Simulation summary

r²SCAN+SOC gives the (1 0 0) facet of Y2RhAl4Ge2 (space group I4/mmm, no. 139) (8.3 Å film) (remark: doubtful: it includes the strain energy of another functional's geometry) a surface energy of 1.39 J/m². DFT-r2SCAN gives a cadmium substitutional on gallium (site 2 of 3) in InGa5PAs5 (space group P2, no. 3) (1 in 10) (remark: doubtful) a net spin moment of the cell of 0.331 μB and a largest spin moment on one atom of 0.045 μB.